According to r2SCAN-L, Al2Ga3InSSe5 (Cm, no. 8) (remark: doubtful) has an electron effective mass of 0.43 m_e. According to r2SCAN+D3(BJ), PtS5SeSn2 (Cm, no. 8) has an electron effective mass of 0.77 m_e. At the DFT-PBEsol level, Cl6K2S (C2/m, no. 12) (remark: doubtful) shows an electron effective mass of 0.47 m_e. According to PBEsol+D3(BJ), S4Se2Sn3 (C2/m, no. 12) (remark: doubtful) has an electron effective mass of 0.38 m_e. At the r2SCAN+D3(BJ)-ATM+SOC level, an isolated sheet of indium(II) sulfide (R-3m, no. 166) (4-layer stack) shows an electron effective mass of 0.21 m_e. According to DFT-r2SCAN, AlInSe2 (P-1, no. 2) has an electron effective mass of 0.34 m_e. As measured, TiO2 (anatase, I41/amd) has an electron mass of 1 m_e (single crystal). At the DFT-PBEsol level, rutile titanium(IV) oxide (remark: doubtful) shows an electron effective mass of 0.82 m_e. At the vdW-DF-C09 level, BiO4Y (C2/c, no. 15) shows an electron effective mass of 0.32 m_e. At the DFT (LDA) level, BaSr2CaSb2O (I4mm) shows an electron effective mass of 0.17 m_e. At the DFT (LDA) level, Al5As6Ga3In4P6 (P1, no. 1) shows an electron effective mass of 0.12 m_e. At the DFT-PBEsol level, Al2N4SnZn (Pm, no. 6) shows an electron effective mass of 0.17 m_e. At the DFT-PBEsol level, LaSc2AlO6 (R3) (remark: doubtful) shows an electron effective mass of 3.71 m_e. According to DFT-r2SCAN, C2Cu2N2STe (Pm, no. 6) has an electron effective mass of 0.63 m_e. According to DFT-r2SCAN, AsGa3In3NP4 (P1, no. 1) has an electron effective mass of 0.08 m_e. At the DFT-PBEsol level, SeTe4Zn5 (Cm, no. 8) shows an electron effective mass of 0.09 m_e. At the DFT-r2SCAN level, AtBa2NaO6 (Fm-3m, no. 225) shows an electron effective mass of 0.48 m_e.